First-principles data

Calculations on LiCa3 (space group Pm-3m) with PET-OMAD-S (machine-learned potential) (remark: doubtful: the cell and its end members may not have kept one structure) yield a mixing energy relative to Ca and Li in the Fm-3m structure of 56.17 meV/atom. With DFT (r2SCAN), we obtain for LiCa (space group No. 123) (remark: doubtful: it includes the strain energy of another functional's geometry) a mixing energy relative to Ca and Li in the Fm-3m structure of 3.893 meV/atom.